Calculated properties

Crystal & Space group & System & Functional & Remark & Defect formation energy [eV] \\
\hline
ScInGa2O6 & P3m1 & neutral V_{O} defect (next to 1 Ga and 3 In), 30-atom supercell, elemental reference states & DFT (PBEsol) & - & 4.37 \\
Ge2SSe & - & neutral S_{Ge} defect (next to 1 S and 2 Se) in a sheet, 32-atom supercell, elemental reference states & PET-OMat-S (machine-learned potential) & doubtful: it relaxed to a cell whose proportions differ from the given one's by over 8% & 1.63 \\
RuO2 & P4_2/mnm & neutral C_{i} defect, 24-site supercell, μ_Ru at the Ru-rich limit & DFT (PBE) & doubtful: it includes the strain energy of another functional's geometry & 3.69 \\
Zn2SSe & P3m1 & neutral V_{Zn} defect (next to 1 S and 3 Se), 36-atom supercell, elemental reference states & DFT (PBE) & doubtful: it includes the strain energy of another functional's geometry & 2.87 \\
Ga4Al2As5N & Pm & neutral V_{As} defect (site 2 of 5), 24-atom supercell, elemental reference states & DFT (PBEsol) & - & 2.66 \\
Cd2ZnTe3 & P3m1 & neutral V_{Zn} defect (site 2 of 2), 36-atom supercell, elemental reference states & DFT (PBE) & - & 2.40 \\
CsCl-type ScAg & - & neutral V_{Sc} defect, 32-site supercell, μ_Sc at the Sc-rich limit & DFT (PBE) & doubtful: it includes the strain energy of another functional's geometry & 1.84 \\
TiPtSi & Pnma & neutral Pt_{Si} defect, 24-atom supercell, elemental reference states & DFT-LDA & doubtful: it includes the strain energy of another functional's geometry & 2.01 \\
GeSi2N4 & Cc & neutral V_{Si} defect (site 1 of 2), 28-atom supercell, elemental reference states & SCAN & doubtful: it includes the strain energy of another functional's geometry & 9.84 \\
Al2CS & R-3m & neutral V_{S} defect, 28-atom supercell, elemental reference states & DFT (PBEsol) & - & 2.26 \\
benitoite (BaTiSi3O9) & - & neutral Ba_{i} defect, 28-atom supercell, elemental reference states & DFT (PBE) & - & 0.71 \\
Hf3ZrC4 & R-3m & neutral V_{Hf} defect (site 1 of 2), 32-atom supercell, elemental reference states & DFT (PBE) & - & 9.49 \\